Relaxed structures from a DFT study of Mn on Al's site in GaAlSb2 (P-4m2)

They can include metastable forms and reference structures, such as a clean host or a free molecule. Learned potentials proposed many of the starting structures, and made any amorphous part.

A periodic cell (Al11Ga12MnSb24, charge +4), relaxed in r2SCAN+rVV10 with forces of up to 0.11 eV/Å left:
48
Lattice="-4.3383 -8.6766 -6.1288 4.3383 -8.6766 6.1288 -8.6766 4.3383 6.1288" pbc="T T T"
Mn -2.189 -6.463 -3.063
Al -6.518 -6.493 -3.023
Sb -2.205 -8.488 -1.617
Sb -2.144 -4.433 -1.591
Sb -2.151 -13.007 -1.501
Sb -6.52 -8.686 -1.5
Sb -6.53 -4.312 -1.491
Ga -4.346 -8.664 -0.011
Ga -4.341 -4.366 -0.034
Ga -8.709 -4.346 -0.014
Sb -4.312 -10.831 1.505
Sb -0.012 -10.816 1.529
Sb -8.691 -6.503 1.527
Sb -4.344 -6.496 1.536
Sb -0.004 -6.497 1.536
Sb -4.36 -2.195 1.49
Sb -0.006 -2.17 1.547
Sb -8.851 -2.175 1.624
Sb 0.115 -15.207 1.66
Al -6.479 -10.836 3.026
Al -6.522 -6.512 3.039
Al -6.537 -2.196 3.036
Al -2.203 -2.169 3.046
Al -2.167 -10.84 3.056
Al -10.838 -6.484 3.07
Al -2.178 -6.537 3.051
Sb -6.52 -12.997 4.594
Sb -6.508 -8.666 4.607
Sb 2.174 -8.681 4.638
Sb -6.5 -4.339 4.622
Sb -2.154 -4.341 4.623
Sb -6.497 -0.02 4.578
Sb -2.178 -8.691 4.651
Ga -8.656 -13.012 6.119
Ga -8.637 -8.668 6.14
Ga -4.358 -8.692 6.126
Ga 0.007 -8.681 6.126
Ga -4.32 -4.359 6.112
Ga 0.019 -4.357 6.114
Ga -8.673 -4.334 6.088
Ga -8.656 -0.001 6.101
Ga -4.365 -0.003 6.128
Sb -4.321 -6.522 7.666
Sb 0.032 -6.517 7.652
Sb -4.326 -2.176 7.668
Al -6.495 -6.503 9.176
Al -2.143 -6.503 9.179
Al -6.491 -2.186 9.187

A periodic cell (Al11Ga12MnSb24, charge +4, atomic moments summing to 3.8 μB), relaxed in r2SCAN+rVV10 with forces of up to 0.14 eV/Å left:
48
Lattice="-4.3383 -8.6766 -6.1288 4.3383 -8.6766 6.1288 -8.6766 4.3383 6.1288" pbc="T T T"
Al -6.494 -6.502 -3.046
Mn -2.153 -6.496 -3.013
Sb -2.159 -13.022 -1.496
Sb -6.509 -8.675 -1.5
Sb -2.176 -8.699 -1.523
Sb -6.515 -4.327 -1.503
Sb -2.191 -4.306 -1.518
Ga -4.352 -8.676 0
Ga -0.011 -8.69 -0.015
Ga -12.983 -4.353 -0.002
Ga -8.697 -4.359 -0.015
Ga -4.359 -4.334 -0.002
Sb 0.045 -15.173 1.543
Sb -4.331 -10.847 1.527
Sb 0.009 -10.841 1.545
Sb -8.683 -6.514 1.525
Sb -4.333 -6.503 1.529
Sb 0 -6.51 1.525
Sb -8.722 -2.172 1.512
Sb -4.362 -2.169 1.531
Sb -0.02 -2.174 1.539
Al -6.512 -10.845 3.043
Al -10.857 -6.533 3.043
Al -6.516 -6.5 3.042
Al -2.173 -10.847 3.057
Al -2.172 -6.509 3.056
Al -6.543 -2.168 3.073
Al -2.199 -2.158 3.066
Sb -6.501 -13.02 4.596
Sb -6.502 -8.665 4.6
Sb -2.156 -8.677 4.618
Sb 2.194 -8.662 4.641
Sb -6.512 -4.339 4.622
Sb -2.165 -4.332 4.616
Sb -6.514 0.007 4.612
Ga -8.656 -8.659 6.114
Ga -4.344 -8.666 6.099
Ga 0.007 -8.688 6.116
Ga -4.339 -4.337 6.114
Ga -0.001 -4.342 6.115
Ga -8.682 0 6.114
Ga -4.353 0 6.116
Sb -4.318 -6.505 7.642
Sb 0.032 -6.518 7.639
Sb -4.339 -2.164 7.653
Al -6.489 -6.479 9.173
Al -2.151 -6.509 9.168
Al -6.512 -2.172 9.178

A periodic cell (Al11Ga12MnSb24, charge +2, atomic moments summing to 2.7 μB), relaxed in r2SCAN+rVV10 with forces of up to 0.15 eV/Å left:
48
Lattice="-4.3383 -8.6766 -6.1288 4.3383 -8.6766 6.1288 -8.6766 4.3383 6.1288" pbc="T T T"
Al -6.495 -6.5 -3.039
Mn -2.155 -6.499 -2.999
Sb -2.163 -8.703 -1.55
Sb -2.162 -13.022 -1.506
Sb -6.506 -8.679 -1.528
Sb -6.527 -4.316 -1.509
Sb -2.202 -4.312 -1.53
Ga -4.333 -13.01 -0.004
Ga -4.343 -8.682 -0.009
Ga -8.709 -4.369 -0.006
Ga -12.985 -4.35 0.005
Ga -4.367 -4.333 0.007
Sb -4.331 -10.846 1.521
Sb -8.675 -6.528 1.51
Sb -4.323 -6.513 1.512
Sb -0.004 -6.522 1.521
Sb -8.74 -2.176 1.529
Sb -4.371 -2.161 1.531
Sb -0.024 -2.173 1.523
Sb 0.056 -15.158 1.552
Sb 0.004 -10.838 1.55
Al -6.511 -10.834 3.049
Al -10.849 -6.547 3.027
Al -6.504 -6.506 3.04
Al -2.176 -10.83 3.071
Al -2.167 -6.506 3.066
Al -6.54 -2.182 3.086
Al -2.19 -2.174 3.063
Sb -6.512 -13.007 4.589
Sb -6.504 -8.667 4.595
Sb -2.17 -8.673 4.623
Sb 2.178 -8.647 4.644
Sb -6.502 -4.356 4.609
Sb -2.162 -4.337 4.602
Sb -6.518 0.005 4.602
Ga -4.353 -8.653 6.121
Ga 0.001 -8.68 6.134
Ga -8.656 -8.64 6.123
Ga -8.674 -4.35 6.111
Ga -4.323 -4.339 6.119
Ga -8.679 -0.017 6.115
Ga -4.342 -0.023 6.109
Sb 0.023 -6.503 7.642
Sb -4.341 -2.175 7.645
Sb -4.322 -6.5 7.656
Al -6.488 -6.464 9.185
Al -2.145 -6.511 9.187
Al -6.504 -2.165 9.176

A periodic cell (Al11Ga12MnSb24, charge +2, atomic moments summing to 3.8 μB), relaxed in r2SCAN+rVV10:
48
Lattice="-4.3383 -8.6766 -6.1288 4.3383 -8.6766 6.1288 -8.6766 4.3383 6.1288" pbc="T T T"
Al -6.568 -6.495 -3.074
Sb -2.165 -8.705 -1.555
Sb -2.168 -13.032 -1.504
Sb -6.514 -8.68 -1.538
Sb -6.534 -4.322 -1.505
Sb -2.175 -4.319 -1.548
Ga -0.008 -17.326 0.019
Ga -0.002 -13.018 0.008
Ga -4.341 -8.675 -0.04
Ga -4.345 -4.351 -0.033
Ga -8.694 -4.332 0.024
Sb -4.341 -10.843 1.516
Sb -0.016 -10.844 1.54
Sb -8.659 -6.528 1.522
Sb -4.338 -6.52 1.514
Sb -0.008 -6.517 1.513
Sb -4.297 -2.173 1.506
Sb 0.013 -2.175 1.509
Sb -0.025 -15.167 1.603
Sb -8.638 -2.167 1.591
Al -10.833 -6.546 3.031
Al -2.172 -6.511 3.045
Al -6.442 -2.186 3.045
Al -2.144 -2.178 3.04
Al -6.505 -10.832 3.056
Al -2.188 -10.828 3.06
Al 2.158 -10.797 3.054
Al -6.499 -6.521 3.06
Mn -10.836 -2.169 3.059
Sb -6.517 -12.987 4.641
Sb -6.497 -8.684 4.644
Sb -2.179 -8.67 4.63
Sb 2.16 -8.643 4.642
Sb -6.49 -4.35 4.614
Sb -2.164 -4.342 4.601
Sb -6.496 -0.009 4.602
Ga -0.011 -8.664 6.13
Ga -8.68 -4.347 6.09
Ga -4.322 -4.338 6.115
Ga -0.005 -4.338 6.111
Ga -8.677 -0.012 6.084
Ga -4.333 -0.016 6.107
Ga -4.334 -8.675 6.161
Sb -4.343 -6.491 7.676
Sb -0.045 -6.495 7.666
Sb -4.335 -2.175 7.66
Al -2.191 -6.489 9.215
Al -6.513 -2.166 9.164

A periodic cell (Al11Ga12MnSb24, atomic moments summing to 3.8 μB), relaxed in r2SCAN+rVV10:
48
Lattice="-4.3383 -8.6766 -6.1288 4.3383 -8.6766 6.1288 -8.6766 4.3383 6.1288" pbc="T T T"
Al -6.513 -6.511 -3.098
Sb -2.181 -13.004 -1.535
Sb -6.505 -8.663 -1.52
Sb -2.173 -8.656 -1.492
Sb -6.498 -4.348 -1.534
Sb -2.166 -4.347 -1.484
Ga -0.019 -13.036 -0.011
Ga -8.677 -8.669 -0.005
Ga -4.336 -8.69 0.014
Ga -0.006 -8.692 0.004
Ga -8.654 -4.327 -0.006
Ga -4.336 -4.322 0.007
Ga 0.003 -4.32 0.009
Sb 0 -15.186 1.533
Sb -4.345 -10.862 1.533
Sb 0 -10.871 1.521
Sb -8.67 -6.498 1.526
Sb -4.348 -6.506 1.53
Sb 0.006 -6.507 1.522
Sb -8.676 -2.17 1.531
Sb -4.327 -2.153 1.534
Sb 0.005 -2.145 1.534
Al -6.508 -2.163 3.045
Al -2.166 -10.852 3.06
Al -6.511 -10.849 3.073
Al -10.838 -6.473 3.061
Al -6.508 -6.504 3.077
Al -2.168 -6.499 3.053
Mn -10.841 -2.162 3.065
Al -2.162 -2.158 3.072
Sb -6.505 -13.018 4.615
Sb -6.51 -8.68 4.611
Sb -2.166 -8.673 4.585
Sb 2.165 -8.688 4.595
Sb -6.513 -4.327 4.607
Sb -2.18 -4.336 4.601
Sb -6.51 0.003 4.607
Ga -4.323 -8.697 6.117
Ga -0.002 -8.679 6.117
Ga 4.326 -8.663 6.119
Ga -4.346 -4.339 6.131
Ga -0.009 -4.339 6.119
Sb -4.34 -6.521 7.646
Sb -0.018 -6.51 7.645
Sb -4.336 -2.165 7.652
Al -6.509 -6.538 9.183
Al -2.178 -6.506 9.193
Al -6.509 -2.168 9.182

A periodic cell (Al11Ga12MnSb24, charge -2, atomic moments summing to 3.9 μB), relaxed in r2SCAN+rVV10:
48
Lattice="-4.3383 -8.6766 -6.1288 4.3383 -8.6766 6.1288 -8.6766 4.3383 6.1288" pbc="T T T"
Al -6.512 -6.51 -3.088
Al -2.168 -10.839 -3.038
Mn -2.197 -6.489 -3.048
Sb -2.167 -8.662 -1.568
Sb -2.149 -4.326 -1.553
Sb -2.175 -13.022 -1.537
Sb -6.49 -8.663 -1.515
Sb -6.48 -4.348 -1.54
Ga -0.003 -17.332 0.008
Ga -0.01 -13.063 0.014
Ga -4.338 -13.015 0.007
Ga -8.67 -8.658 0.001
Ga -4.285 -8.695 0.009
Ga -0.043 -8.71 -0.009
Ga -8.633 -4.296 0.018
Ga -4.287 -4.322 -0.006
Ga -0.025 -4.298 0.001
Sb -0.009 -15.203 1.545
Sb -4.352 -10.858 1.547
Sb 0.003 -10.873 1.526
Sb -8.684 -6.497 1.531
Sb -4.344 -6.502 1.528
Sb -0.002 -6.502 1.494
Sb -4.341 -2.158 1.536
Sb 0.004 -2.15 1.544
Sb -8.716 -2.17 1.575
Al -2.159 -6.496 3.045
Al 2.156 -6.504 3.046
Al -6.522 -2.159 3.048
Al -6.517 -10.854 3.079
Al -2.158 -10.862 3.06
Al 2.162 -10.844 3.08
Al -6.508 -6.507 3.069
Al -2.166 -2.146 3.072
Sb -6.497 -13.02 4.608
Sb -6.509 -8.676 4.6
Sb -2.158 -8.671 4.563
Sb 2.171 -8.667 4.589
Sb -6.519 -4.33 4.6
Sb -2.171 -4.332 4.593
Sb -6.513 0.003 4.603
Ga -4.308 -8.729 6.133
Ga 0.001 -8.677 6.122
Ga -4.346 -4.35 6.132
Sb -4.357 -6.524 7.646
Sb -4.338 -2.168 7.644
Sb -0.027 -6.514 7.655
Al -2.194 -6.501 9.198

A periodic cell (Al11Ga12MnSb24, charge -4, atomic moments summing to 3.1 μB), relaxed in r2SCAN+rVV10:
48
Lattice="-4.3383 -8.6766 -6.1288 4.3383 -8.6766 6.1288 -8.6766 4.3383 6.1288" pbc="T T T"
Al -6.518 -6.533 -3.097
Al -2.18 -10.787 -3.004
Sb -2.105 -8.576 -1.588
Sb -2.162 -4.408 -1.591
Sb -2.179 -12.993 -1.538
Sb -6.464 -8.657 -1.492
Sb -6.463 -4.383 -1.537
Ga -4.334 -13.034 0.04
Ga -0.009 -13.044 0.024
Ga -8.662 -8.659 0.02
Ga -4.216 -8.708 0.012
Ga -0.018 -8.71 0.023
Ga -8.611 -4.319 0.028
Ga -4.256 -4.302 0.016
Ga -0.065 -4.269 0.014
Sb -0.042 -15.203 1.502
Sb -0.026 -10.896 1.542
Sb -4.346 -6.502 1.495
Sb 0.013 -6.483 1.467
Sb -8.696 -2.175 1.539
Sb 0.015 -2.105 1.549
Sb -4.383 -10.881 1.554
Sb -8.702 -6.504 1.55
Sb -4.336 -2.125 1.559
Al -2.152 -6.484 3.018
Mn -10.883 -2.162 2.975
Al -6.525 -10.863 3.108
Al -2.189 -10.895 3.072
Al 2.131 -10.896 3.09
Al -6.494 -6.502 3.065
Al 2.142 -6.485 3.057
Al -6.526 -2.138 3.053
Al -2.154 -2.122 3.083
Sb -2.145 -8.665 4.535
Sb 2.156 -8.686 4.545
Sb -6.503 -13.035 4.633
Sb -6.498 -8.668 4.608
Sb -6.509 -4.318 4.589
Sb -2.159 -4.326 4.588
Sb -6.528 0.006 4.634
Ga -4.282 -8.723 6.131
Ga 0.008 -8.691 6.121
Ga 4.307 -8.656 6.129
Ga -4.339 -4.352 6.141
Sb -4.385 -6.533 7.646
Sb -0.055 -6.544 7.653
Sb -4.347 -2.167 7.661
Al -2.215 -6.513 9.206

A periodic cell (Al11Ga12MnSb24, charge -3, atomic moments summing to 3.5 μB), relaxed in r2SCAN+rVV10 with forces of up to 0.16 eV/Å left:
48
Lattice="-4.3383 -8.6766 -6.1288 4.3383 -8.6766 6.1288 -8.6766 4.3383 6.1288" pbc="T T T"
Al -6.504 -6.515 -3.085
Mn -2.192 -6.488 -3.078
Al -2.18 -10.825 -3.03
Sb -2.158 -8.629 -1.581
Sb -2.144 -4.357 -1.561
Sb -2.18 -13.018 -1.542
Sb -6.474 -8.663 -1.501
Sb -6.468 -4.35 -1.54
Ga -0.002 -17.333 0.009
Ga -0.014 -13.066 0.019
Ga -4.333 -13.024 0.019
Ga -8.663 -8.656 0.007
Ga -4.255 -8.695 0.029
Ga -0.044 -8.712 -0.003
Ga -8.621 -4.303 0.023
Ga -4.271 -4.313 0.006
Ga -0.025 -4.292 0.007
Sb -0.003 -15.206 1.535
Sb -4.366 -10.869 1.539
Sb -0.009 -10.879 1.518
Sb -8.69 -6.5 1.533
Sb -4.352 -6.494 1.519
Sb -0.014 -6.5 1.481
Sb -4.348 -2.147 1.532
Sb -0.01 -2.142 1.537
Sb -8.72 -2.174 1.566
Al -2.167 -6.494 3.04
Al 2.141 -6.501 3.044
Al -6.527 -2.16 3.05
Al -6.525 -10.854 3.082
Al -2.17 -10.868 3.057
Al 2.151 -10.857 3.09
Al -6.508 -6.509 3.071
Al -2.175 -2.142 3.081
Sb -6.492 -13.02 4.61
Sb -6.505 -8.677 4.605
Sb -2.154 -8.67 4.554
Sb 2.17 -8.669 4.58
Sb -6.515 -4.333 4.603
Sb -2.166 -4.334 4.597
Sb -6.508 0.004 4.604
Ga -4.296 -8.724 6.142
Ga 0.004 -8.676 6.123
Ga -4.342 -4.352 6.141
Sb -4.362 -6.522 7.647
Sb -0.022 -6.52 7.65
Sb -4.348 -2.166 7.641
Al -2.191 -6.501 9.197

A periodic cell (Al11Ga12MnSb24, charge -1, atomic moments summing to 4.3 μB), relaxed in r2SCAN+rVV10:
48
Lattice="-4.3383 -8.6766 -6.1288 4.3383 -8.6766 6.1288 -8.6766 4.3383 6.1288" pbc="T T T"
Al -6.502 -6.51 -3.096
Mn -2.165 -6.507 -3.054
Al -2.162 -10.835 -3.04
Sb -2.183 -13.021 -1.541
Sb -6.502 -8.663 -1.522
Sb -2.17 -8.687 -1.514
Sb -6.492 -4.351 -1.536
Sb -2.166 -4.325 -1.518
Ga -0.024 -13.038 -0.002
Ga -8.678 -8.664 -0.003
Ga -4.323 -8.696 0.008
Ga -0.022 -8.702 0.007
Ga -8.648 -4.322 0.004
Ga -4.319 -4.315 0.002
Ga -0.023 -4.306 0.01
Sb 0 -15.186 1.516
Sb -4.348 -10.86 1.535
Sb 0.007 -10.869 1.526
Sb -8.675 -6.501 1.525
Sb -4.338 -6.506 1.514
Sb 0.003 -6.503 1.504
Sb -8.668 -2.17 1.519
Sb -4.328 -2.155 1.534
Sb 0.015 -2.148 1.537
Al -6.51 -2.158 3.048
Al -6.514 -10.853 3.081
Al -2.164 -10.856 3.064
Al 2.165 -10.853 3.086
Al -6.503 -6.507 3.069
Al -2.163 -6.5 3.05
Al 2.16 -6.506 3.054
Al -2.158 -2.154 3.072
Sb -6.507 -13.02 4.618
Sb -6.508 -8.676 4.608
Sb -2.163 -8.671 4.582
Sb 2.163 -8.67 4.588
Sb -6.52 -4.329 4.599
Sb -2.178 -4.335 4.597
Sb -6.52 0.003 4.608
Ga -4.318 -8.698 6.128
Ga 0 -8.677 6.124
Ga 4.318 -8.658 6.133
Ga -4.35 -4.342 6.131
Ga -0.008 -4.343 6.127
Sb -4.347 -6.516 7.648
Sb -0.018 -6.512 7.65
Sb -4.337 -2.166 7.648
Al -2.182 -6.503 9.2

A periodic cell (Al11Ga12MnSb24, charge +1, atomic moments summing to 3.2 μB), relaxed in r2SCAN+rVV10:
48
Lattice="-4.3383 -8.6766 -6.1288 4.3383 -8.6766 6.1288 -8.6766 4.3383 6.1288" pbc="T T T"
Ga -4.346 -8.655 -6.108
Al -6.563 -6.497 -3.071
Sb -2.169 -8.696 -1.558
Sb -2.175 -4.329 -1.552
Sb -2.167 -13.03 -1.514
Sb -6.515 -8.675 -1.546
Sb -6.532 -4.32 -1.517
Ga -0.002 -13.018 0.012
Ga -4.346 -8.675 -0.026
Ga -4.348 -4.35 -0.026
Ga -8.694 -4.333 0.026
Sb -4.34 -10.844 1.51
Sb -0.013 -10.848 1.528
Sb -8.657 -6.523 1.516
Sb -4.337 -6.518 1.511
Sb -0.011 -6.52 1.51
Sb -4.3 -2.171 1.502
Sb 0.01 -2.171 1.506
Sb -0.013 -15.17 1.599
Sb -8.648 -2.166 1.592
Al -10.833 -6.54 3.033
Al -6.505 -10.832 3.064
Al -2.185 -10.827 3.065
Al 2.161 -10.805 3.052
Al -6.499 -6.517 3.07
Al -2.174 -6.508 3.058
Mn -10.834 -2.172 3.066
Al -6.448 -2.185 3.054
Al -2.148 -2.176 3.052
Sb -6.515 -12.988 4.629
Sb -6.496 -8.684 4.632
Sb -2.18 -8.672 4.62
Sb 2.158 -8.65 4.633
Sb -6.49 -4.348 4.606
Sb -2.164 -4.34 4.593
Sb -6.496 -0.007 4.599
Ga -0.014 -8.666 6.137
Ga -8.681 -4.345 6.095
Ga -4.324 -4.336 6.122
Ga -0.005 -4.335 6.119
Ga -8.677 -0.014 6.096
Ga -4.333 -0.018 6.117
Ga -4.336 -8.672 6.165
Sb -4.337 -6.492 7.669
Sb -0.04 -6.495 7.656
Sb -4.334 -2.177 7.654
Al -2.185 -6.493 9.221
Al -6.514 -2.168 9.169

A periodic cell (Al23Ga24MnSb48, atomic moments summing to 3.8 μB), relaxed in r2SCAN+rVV10:
96
Lattice="8.6766 0 -12.2576 4.3383 13.0149 -6.1288 8.6766 4.3383 12.2576" pbc="T T T"
Al 10.856 10.843 -15.327
Sb 10.842 8.669 -13.784
Sb 10.852 13.017 -13.792
Sb 15.209 13.003 -13.789
Ga 13.009 8.674 -12.261
Ga 13.027 13.029 -12.275
Sb 8.68 2.161 -10.735
Sb 8.683 6.493 -10.738
Sb 13.009 6.497 -10.734
Sb 8.674 10.845 -10.743
Sb 13.023 10.848 -10.746
Sb 17.361 15.194 -10.743
Mn 10.847 2.176 -9.204
Al 6.511 6.501 -9.199
Al 10.839 6.498 -9.181
Al 6.507 10.849 -9.193
Al 15.188 10.843 -9.195
Al 10.843 10.85 -9.209
Al 15.189 15.181 -9.204
Sb 6.519 4.329 -7.661
Sb 10.85 4.323 -7.655
Sb 6.511 8.673 -7.658
Sb 10.849 8.684 -7.665
Sb 15.184 8.671 -7.652
Sb 10.861 13.012 -7.669
Sb 15.192 13.015 -7.655
Sb 6.504 13.013 -7.647
Ga 4.348 4.335 -6.138
Ga 8.69 4.363 -6.136
Ga 12.993 4.362 -6.13
Ga 4.345 8.68 -6.127
Ga 8.678 8.678 -6.133
Ga 13.011 8.67 -6.133
Ga 8.692 13.024 -6.144
Ga 13.019 13.019 -6.136
Ga 17.361 13.012 -6.129
Sb 4.342 2.17 -4.612
Sb 8.68 2.183 -4.616
Sb 4.341 6.505 -4.613
Sb 8.665 6.514 -4.594
Sb 13.03 6.518 -4.591
Sb 17.354 10.845 -4.607
Sb 4.346 10.857 -4.615
Sb 8.682 10.853 -4.617
Sb 13.011 10.851 -4.622
Sb 13.032 15.187 -4.607
Sb 17.362 15.187 -4.61
Al 2.171 2.16 -3.067
Al 6.509 2.168 -3.072
Al 2.17 6.496 -3.066
Al 6.495 6.512 -3.057
Al 10.847 6.512 -3.068
Al 15.19 6.509 -3.058
Al 6.51 10.848 -3.066
Al 15.177 10.847 -3.078
Al 10.845 10.851 -3.071
Al 15.197 15.18 -3.065
Sb 2.159 4.326 -1.519
Sb 6.505 4.331 -1.519
Sb 10.852 4.337 -1.533
Sb 15.177 4.327 -1.543
Sb 6.507 8.672 -1.515
Sb 10.848 8.683 -1.526
Sb 15.177 8.686 -1.536
Sb 10.845 13.015 -1.522
Sb 15.182 13.01 -1.526
Ga 4.328 4.319 0.007
Ga 8.683 4.334 -0.007
Ga 13.019 4.34 -0.006
Ga 17.33 4.358 -0.008
Ga 8.68 8.68 -0.003
Ga 13.015 8.674 -0.004
Ga 17.326 8.657 -0.003
Ga 8.672 13.011 0.004
Ga 13.014 13.015 -0.002
Ga 17.35 13.006 0.001
Sb 4.357 2.141 1.526
Sb 8.666 6.506 1.515
Sb 12.995 6.508 1.522
Sb 8.69 10.843 1.532
Sb 13.018 10.845 1.518
Sb 13.017 15.188 1.519
Al 15.181 6.508 3.031
Al 6.515 2.168 3.052
Al 6.502 6.5 3.063
Al 10.832 6.505 3.058
Al 10.858 10.842 3.07
Al 10.843 15.175 3.055
Sb 6.498 4.333 4.611
Sb 10.846 4.337 4.601
Sb 10.85 8.671 4.604
Sb 10.853 13.014 4.607
Ga 8.675 4.339 6.122
Ga 13.019 4.338 6.118
Ga 8.681 8.673 6.127
Sb 8.678 6.508 7.65

A periodic cell (Al23Ga24MnSb48, charge +1, atomic moments summing to 3.2 μB), relaxed in r2SCAN+rVV10:
96
Lattice="8.6766 0 -12.2576 4.3383 13.0149 -6.1288 8.6766 4.3383 12.2576" pbc="T T T"
Al 10.842 6.509 -15.315
Sb 10.843 8.675 -13.771
Sb 10.845 13.006 -13.782
Sb 15.186 12.987 -13.811
Ga 8.674 8.685 -12.253
Ga 13.009 8.674 -12.254
Ga 13.019 13.029 -12.275
Ga 8.682 4.346 -12.24
Sb 17.347 15.19 -10.756
Sb 8.669 2.156 -10.743
Sb 8.677 6.517 -10.725
Sb 13.008 6.5 -10.719
Sb 13.029 10.847 -10.747
Sb 8.675 10.854 -10.73
Al 6.503 2.17 -9.185
Mn 10.851 2.176 -9.184
Al 10.837 6.524 -9.172
Al 6.506 10.846 -9.19
Al 15.189 10.842 -9.201
Al 10.851 10.857 -9.21
Al 15.187 15.175 -9.202
Sb 10.819 4.338 -7.668
Sb 15.191 8.674 -7.657
Sb 6.512 13.01 -7.65
Sb 10.87 13.009 -7.669
Sb 15.197 13.008 -7.658
Sb 6.504 4.342 -7.649
Sb 6.504 8.673 -7.646
Sb 10.852 8.695 -7.65
Ga 4.336 0.006 -6.126
Ga 8.673 4.37 -6.127
Ga 12.995 4.353 -6.144
Ga 8.677 8.686 -6.13
Ga 13.023 8.685 -6.136
Ga 4.343 13.01 -6.126
Ga 8.697 13.016 -6.148
Ga 13.028 13.018 -6.137
Ga 17.357 13.011 -6.128
Sb 4.338 2.173 -4.602
Sb 8.686 2.181 -4.622
Sb 4.334 6.505 -4.601
Sb 8.671 6.518 -4.594
Sb 13.019 6.519 -4.609
Sb 4.341 10.84 -4.603
Sb 8.686 10.85 -4.608
Sb 13.025 10.849 -4.608
Sb 17.358 10.846 -4.604
Sb 13.025 15.187 -4.613
Sb 17.355 15.184 -4.61
Al 2.169 2.167 -3.058
Al 6.51 2.171 -3.073
Al 6.495 6.502 -3.059
Al 10.853 6.504 -3.071
Al 15.191 6.51 -3.064
Al 6.512 10.818 -3.062
Al 10.855 10.839 -3.07
Al 15.193 10.85 -3.063
Al 15.189 15.183 -3.064
Al 19.523 15.178 -3.069
Sb 2.168 4.335 -1.517
Sb 6.505 4.325 -1.518
Sb 10.849 4.331 -1.532
Sb 15.184 4.335 -1.531
Sb 6.506 8.652 -1.508
Sb 10.852 8.669 -1.526
Sb 15.185 8.677 -1.516
Sb 10.855 13.01 -1.532
Sb 15.187 13.016 -1.518
Ga 4.327 4.335 0.014
Ga 8.68 4.339 -0.01
Ga 13.021 4.336 -0.007
Ga 8.683 8.671 -0.005
Ga 13.017 8.677 0.001
Ga 8.68 13.017 -0.019
Ga 13.018 13.019 0.001
Sb 4.33 2.138 1.504
Sb 8.683 6.503 1.521
Sb 13.01 6.507 1.517
Sb 8.68 10.843 1.512
Sb 13.012 10.851 1.518
Sb 13.012 15.187 1.524
Al 6.508 2.168 3.055
Al 6.512 6.504 3.061
Al 10.845 6.502 3.07
Al 10.845 10.845 3.06
Al 15.176 10.848 3.062
Al 10.841 15.178 3.056
Sb 6.495 4.333 4.603
Sb 10.844 4.333 4.613
Sb 10.841 8.674 4.605
Sb 10.845 13.011 4.602
Ga 8.673 4.339 6.129
Ga 8.676 8.676 6.131
Ga 13.007 8.68 6.13
Ga 13.01 13.012 6.13
Sb 8.68 6.508 7.654

A periodic cell (Al23Ga24MnSb48, charge -1, atomic moments summing to 4.3 μB), relaxed in r2SCAN+rVV10:
96
Lattice="8.6766 0 -12.2576 4.3383 13.0149 -6.1288 8.6766 4.3383 12.2576" pbc="T T T"
Al 10.859 10.849 -15.319
Sb 10.845 8.676 -13.778
Sb 10.859 13.024 -13.786
Sb 15.183 13.009 -13.781
Ga 8.689 13.013 -12.264
Ga 13.039 12.995 -12.261
Ga 8.677 8.666 -12.247
Ga 13.014 8.665 -12.245
Sb 17.347 15.18 -10.757
Sb 8.668 2.171 -10.743
Sb 8.685 6.495 -10.729
Sb 13.002 6.492 -10.73
Sb 8.677 10.845 -10.732
Sb 13.014 10.835 -10.725
Mn 10.847 2.175 -9.193
Al 6.515 6.505 -9.189
Al 10.844 6.509 -9.162
Al 10.85 10.847 -9.189
Al 15.184 10.842 -9.185
Al 6.505 10.855 -9.186
Sb 6.518 4.328 -7.657
Sb 10.857 13.019 -7.666
Sb 15.19 13.021 -7.655
Sb 10.847 4.35 -7.646
Sb 6.51 8.679 -7.65
Sb 10.842 8.69 -7.643
Sb 15.184 8.671 -7.648
Sb 6.506 13.018 -7.637
Ga 4.352 4.335 -6.131
Ga 8.699 4.359 -6.133
Ga 12.988 4.364 -6.125
Ga 4.342 8.683 -6.12
Ga 8.677 8.688 -6.115
Ga 13.014 8.682 -6.123
Ga 8.698 13.042 -6.13
Ga 13.019 13.021 -6.135
Ga 17.359 13.014 -6.13
Sb 4.341 2.167 -4.606
Sb 8.683 2.17 -4.623
Sb 4.34 6.506 -4.603
Sb 8.675 6.518 -4.596
Sb 13.019 6.521 -4.59
Sb 17.354 10.849 -4.602
Sb 4.351 10.855 -4.603
Sb 8.67 10.864 -4.603
Sb 13.008 10.856 -4.607
Sb 13.034 15.185 -4.604
Sb 17.365 15.182 -4.604
Al 2.173 2.167 -3.056
Al 6.521 2.171 -3.077
Al 10.849 2.171 -3.077
Al 2.17 6.5 -3.057
Al 6.513 6.509 -3.059
Al 10.845 6.515 -3.058
Al 15.185 6.516 -3.057
Al 10.838 10.859 -3.061
Al 15.175 10.855 -3.071
Al 15.197 15.188 -3.063
Al 6.511 10.848 -3.036
Sb 2.169 4.335 -1.512
Sb 6.519 4.338 -1.534
Sb 10.847 4.336 -1.528
Sb 15.175 4.332 -1.538
Sb 6.504 8.667 -1.515
Sb 10.84 8.685 -1.521
Sb 15.173 8.691 -1.531
Sb 10.833 13.028 -1.523
Sb 15.185 13.019 -1.521
Ga 4.359 4.316 0
Ga 8.682 4.337 -0.001
Ga 13.015 4.336 -0.004
Ga 17.33 4.359 0.003
Ga 8.674 8.674 0.009
Ga 13.01 8.678 0.003
Ga 17.332 8.658 -0.001
Ga 8.649 12.99 -0.005
Ga 13.006 13.013 -0.006
Sb 4.348 2.171 1.518
Sb 8.665 6.504 1.529
Sb 12.993 6.505 1.521
Sb 8.682 10.837 1.541
Sb 13.018 10.848 1.528
Sb 13.011 15.178 1.526
Al 6.507 2.173 3.038
Al 15.183 6.507 3.031
Al 6.494 6.498 3.069
Al 10.832 6.505 3.066
Al 10.851 10.836 3.075
Al 10.827 15.181 3.05
Sb 6.493 4.33 4.61
Sb 10.844 4.34 4.613
Sb 10.848 8.669 4.616
Sb 10.852 13.015 4.603
Ga 8.664 4.333 6.129
Ga 8.675 8.673 6.138
Sb 8.679 6.502 7.658
